Crystal; Symmetry; Case; Method; Remark; Formation energy [eV]
SrAg9Zn3; No. 12; neutral oxygen in an interstitial position, 26-atom cell, from the pure elements; hybrid DFT (HSE06); doubtful: it includes the strain energy of another functional's geometry; -1.38
Sr2PtH6; No. 64; neutral hydrogen self-interstitial, 36-atom cell, from the pure elements; DFT (LDA); doubtful: it includes the strain energy of another functional's geometry; 0.60